When the ligand transfer F* + Zn(CH3)2 → CH3* + ZnF(CH3), which hands CH3 to a top Ga atom (originally bonded to 3 F and 2 O) on fluorinated β-Ga₂O₃(010) with 11.6 F/nm² (1.37 nm² cell) is calculated with ωB97M-V//r²SCAN+rVV10 (remark: r2SCAN+rVV10 missed its lab check on barriers; no saddle was found; the product has a lower form; the surface is metastable, as it has a lower form), the overall activation energy with desorption included, taken as the largest climb from any state to a later one is 2.31 eV.
We ran ωB97M-V//r²SCAN+rVV10 on the ligand transfer F* + SiCl(CH3)3 → Cl* + SiF(CH3)3, which hands Cl to a top Ga atom (originally bonded to 5 F) on (01-12) GaF₃ at the fivefold site (2.01 nm² cell) (remark: r2SCAN+rVV10 missed its lab check on barriers; a lower path may exist; a more strongly bound state lies off this path; the ligand ends on another atom) and found that its overall activation energy with desorption included, taken as the largest climb from any state to a later one is 0.91 eV.
When outward diffusion of H at the Si-terminated C49-TiSi2(021) surface (axes a < c < b, the most weakly bound atom of an adsorbed layer of 9.8 H atoms/nm² (8 per cell), with the others left on the surface, from its most stable site 2.37 to 4.73 Å deep to that up to 2.37 Å deep) is calculated with RPBE on rescaled rev-vdW-DF2 geometries (remark: not checked against measurements; the real surface would probably be partly covered by its own adatoms; metastable, as a structure with another adatom moved lies lower; a lower minimum on the inner side makes the barrier from there higher; the saddle leads to a state with another adatom moved), the zero-point-exclusive overall barrier height is 0.02 eV.
We ran HSE06-D3(BJ)//r²SCAN+rVV10 on the reaction O-H* + ZrBr4 → O-ZrBr3* + HBr (first ligand exchange) on hydroxylated m-HfO₂(-111) with 2.3 terminal and 2.3 bridging OH per nm² (1.31 nm² cell) (remark: r2SCAN+rVV10 missed its lab check on barriers; a barrierless path may exist; a higher saddle may lie on the way; a lower path may exist; other bonds change too; the path ends above the lowest product, and the step's own rise may be far lower) and found that its effective barrier with desorption included (largest climb from any state to a later one along the reaction path) is 1.88 eV.
When subsurface N migration toward the (10-11) surface of Ru (1.5 N atoms/nm², from its most stable site up to 2.15 Å deep to that on the surface) is calculated with rev-vdW-DF2 (remark: this method missed its lab check), the zero-point-exclusive overall barrier height is 0.20 eV, the ZPE-corrected barrier minus uncorrected barrier is -0.04 eV and the frequency prefactor evaluated at 300 °C is 1e+13 s⁻¹.
When near-surface diffusion of F away from the bulk in Al/Rh-terminated RhAl(110) (the most weakly bound atom of an adsorbed layer of 10.6 F atoms/nm² (8 per cell), with the others left on the surface, from its most stable site 2.15 to 4.3 Å deep to that on the surface) is calculated with RPBE on rescaled rev-vdW-DF2 geometries (remark: not checked against measurements; the layer reconstructs the surface, and other reconstructions may be lower; metastable, as a structure with a displaced host atom lies over 1 eV lower), the zero-point-exclusive overall barrier height is 0.16 eV.
We ran rev-vdW-DF2 on out-diffusion of oxygen at the stepped (211) surface of rhodium (the most weakly bound atom of an adsorbed layer of 5.6 O atoms/nm² (4 per cell), with the others left on the surface, from its most stable site up to 2.15 Å deep to that on the surface) (remark: not checked against measurements) and found that its zero-point-exclusive overall barrier height is 0.45 eV, its ZPE-corrected barrier minus uncorrected barrier is -0.04 eV and its frequency prefactor evaluated at 300 °C is 9.3e+12 s⁻¹.
We ran rev-vdW-DF2//r²SCAN+rVV10 on the reaction O-H* + Nb(NtBu)(NEt2)3 → O-Nb(NtBu)(NEt2)2* + HNEt2 (first ligand exchange) on (101) face of α-cristobalite (SiO₂) bearing 4.9 single silanols (≡Si–OH) per square nanometre (1.63 nm² cell) (remark: r2SCAN+rVV10 missed its lab check on barriers; no saddle was found; the barrier from the intact adsorbed state is unknown) and found that its effective barrier with desorption included (largest climb from any state to a later one along the reaction path) is 0.31 eV.
When the etch step (*Ge)GeCl3 + F(g) → *Ge• + GeCl3F(g) (F• breaking the last Ge-Ge back bond; once the site has reacted with 2 Cl2) on Ge(100)-(2×1), with one Cl on each dimer atom (1.28 nm² cell) is calculated with HSE06-D3(BJ)//r²SCAN+rVV10 (remark: this method missed its lab check on barriers; includes the strain of a crowded layer; no saddle was found; semilocal DFT tends to lower or remove radicals' barriers), the overall activation energy with desorption included, taken as the largest climb from any state to a later one is 0.41 eV.
When the etch step *TiCl2 + *O + HF(g) + H2O(g) → *TiCl2-F + *O-H + H2O(g), where F is shared with Ti (HF splitting its H-F bond over TiCl2 and O, with H2O as the proton's relay) on chlorinated rutile TiO2(110), with 2.6 terminal Cl and 2.6 bridging Cl per nm² (at a site where one Ti atom starts bonded to O at 1.83, O at 1.84, O at 1.96, O at 2.01, Cl at 2.47, Cl at 2.50 Å, 1.15 nm² cell) is calculated with r²SCAN+rVV10 (remark: not checked against measurements; a barrierless path may exist; a higher saddle may lie on the way; includes the strain of a crowded layer; other bonds change too; sensitive to the slab's thickness; the barrier may be largely the molecule's release from another site; the saddle covers only a later part of the step), the overall activation energy with desorption included, taken as the largest climb from any state to a later one is 1.69 eV.
When the ligand transfer F* + AlCl(CH3)2 → Cl* + AlF(CH3)2, which hands Cl to a top Zr atom (originally bonded to 5 F and 3 O; already with 2 Cl in place of as many F) on F-covered monoclinic ZrO₂(-111), 18.0 F atoms/nm² (1.33 nm² cell) is calculated with rev-vdW-DF2//r²SCAN+rVV10 (remark: r2SCAN+rVV10 missed its lab check on barriers; a more strongly bound state lies off this path; the ligand ends on another atom; the starting surface has a lower form; the surface is metastable, as it has a lower form), the overall activation energy with desorption included, taken as the largest climb from any state to a later one is 1.26 eV.
When inward diffusion of F at the Mo/Si-terminated tetragonal MoSi2(110) surface (the most weakly bound atom of an adsorbed layer of 5.6 F atoms/nm² (3 per cell), with the others left on the surface, from its most stable site on the surface to that 2.15 to 4.3 Å deep) is calculated with r²SCAN+rVV10 on rescaled rev-vdW-DF2 geometries (remark: not checked against measurements; a lower route may have been missed; the saddle leads to a state with a displaced host atom), the zero-point-exclusive overall barrier height is 5.40 eV.